pair of neutral Be and La atoms in vacuum, lowest potential curve found, separated-atom asymptote set to zero
functional: scalar-relativistic r²SCAN
remark: not checked against measurements
interatomic potential energy U(r) at r = 0.125 Å: 10279.9 eV
interatomic potential energy U(r) at r = 0.15 Å: 7497.3 eV
interatomic potential energy U(r) at r = 0.2 Å: 4363.7 eV
interatomic potential energy U(r) at r = 0.25 Å: 2714.8 eV
interatomic potential energy U(r) at r = 0.3 Å: 1789.1 eV
interatomic potential energy U(r) at r = 0.35 Å: 1243.8 eV

F substituting for one W atom at a depth of 1.5 Å in W(100), F shifts off the site during geometry optimization
functional: r²SCAN+rVV10 on rescaled rev-vdW-DF2 geometries
remark: the same calculation in rev-vdW-DF2 missed its lab check on pure metals; metastable, as a structure with a displaced host atom lies over 1 eV lower
energy to replace one tungsten atom with fluorine, referred to gaseous HF less half a molecule of H$_2$ and to solid tungsten: 4.52 eV
ΔE$_{seg}$ (this site minus the equivalent site at 4.6 Å depth): -0.68 eV